{"formula": "rhombohedral ordered Mg0.75Zn0.25S0.25Te0.75", "sg": "#160", "xc": "PBEsol", "energy of formation [eV/atom]": -0.81}
{"formula": "tetragonal Zr4NbN4", "sg": "#87", "xc": "PET-OMAD-S (machine-learned potential)", "shear modulus (Hill average) [GPa]": 102.1, "Young's modulus (Hill average) [GPa]": 263.6, "elastic constant C11 [GPa]": 378.3, "elastic constant C12 [GPa]": 158.0, "elastic constant C13 [GPa]": 99.05, "elastic constant C33 [GPa]": 424.6}
{"formula": "monoclinic ordered Rb0.5K0.5Cu2Cl2I", "sg": "#6", "case": "under biaxial strain of +1.5% in the (100) plane", "xc": "HSE06", "remark": "doubtful", "hole mass (harmonic mean over directions) [m_e]": 2.794}
{"formula": "orthorhombic BaYGe2", "sg": "#63", "xc": "r2SCAN", "volume [Å³/atom]": 27.9}
{"formula": "rhombohedral Ru3Te4", "sg": "#166", "xc": "r2SCAN+rVV10", "density of states within about 0.2 eV of the Fermi level [states/eV per atom]": 0.738}
{"formula": "monoclinic Sc5NbRu8In2", "sg": "#10", "xc": "r2SCAN", "elastic Debye temperature [K]": 392.4}
{"formula": "tetragonal Nb5CoZn4", "sg": "#123", "xc": "PBEsol", "lowest optical phonon at the zone centre (negative if imaginary) [cm⁻¹]": 63.92}
{"formula": "zinc-blende MgSe", "sg": "F-43m", "xc": "PBEsol+D3", "mean electron mass [m_e]": 0.19}
{"formula": "perovskite-type Mn4C", "xc": "LDA", "remark": "doubtful: it includes the strain energy of another functional's geometry", "energy of formation [eV/atom]": 0.12}
{"formula": "tetragonal NbIr3Al2", "sg": "#123", "xc": "PBEsol", "elastic constant C33 [GPa]": 403.7, "elastic constant C44 [GPa]": 162.5, "Poisson's ratio (Hill average)": 0.270, "longitudinal speed of sound in a polycrystal [km/s]": 5.632, "transverse speed of sound in a polycrystal [km/s]": 3.160, "elastic Debye temperature [K]": 433.3}
{"formula": "hexagonal Pd2Ge", "sg": "#194", "xc": "PET-MAD-S 1.6 (machine-learned potential)", "volume [Å³/atom]": 14.9}
{"formula": "ordered W0.5Mo0.5O3", "case": "freestanding sheet", "xc": "LDA", "hole mass (harmonic mean over directions) [m_e]": 1.198}
{"formula": "rhombohedral ordered Sn0.5Ge0.5Se0.5Te0.5", "sg": "#160", "case": "under biaxial strain of -2% in the (10-10) plane", "xc": "MACE-MPA-0 (machine-learned potential)", "volume [Å³/atom]": 28.0}
{"formula": "trigonal Rb2MoF6", "sg": "#164", "xc": "HSE12s", "net moment [μB/atom]": 0.22}
{"formula": "tetragonal CdPbSeTe", "sg": "#129", "xc": "r2SCAN", "lattice constant a [Å]": 4.469, "lattice constant c [Å]": 11.88, "density [g/cm³]": 7.370, "mean distance to the nearest neighbour [Å]": 2.779, "shortest distance from Se to its first shell of neighbours [Å]": 2.653, "longest distance from Se to its first shell of neighbours [Å]": 3.160}
{"formula": "orthorhombic ordered HfSi0.5Ge0.5O4", "sg": "#51", "xc": "r2SCAN", "mean electron mass [m_e]": 0.46}